First-principles data

Within DD-PBE0 on HSE06 geometries, a pair made of a substitutional Bi atom and a substitutional Zn atom in c-silicon (charge 0, spin 1/2, about Cs symmetry, nucleus: Si with 3 Si at 2.33 to 2.35 Å and 1 Bi at 2.63 Å, 6.25 Å from the atom with the most spin) (remark: probably depends on the cell's size; the isotropic part lacks core polarization) is found to have an isotropic hyperfine constant a(²⁹Si) of -1.40 MHz and an anisotropic part b of the silicon-29 hyperfine interaction (where A∥ = a + 2b) of -3.28 MHz.
A pair made of an Al dopant on a Si site and an Al dopant on a Si site in beta-silicon carbide (3C polytype, charge -1, spin 1/2, about C2v symmetry, nucleus: Si with 4 C at 1.87 to 1.90 Å, 4.78 Å from the atom with the most spin, mean of 2 alike) was studied in HSE06 (remark: the isotropic part lacks core polarization), where its isotropic hyperfine constant a(²⁹Si) equals 3.41 MHz and its anisotropic part b of the silicon-29 hyperfine interaction (where A∥ = a + 2b) equals -1.98 MHz.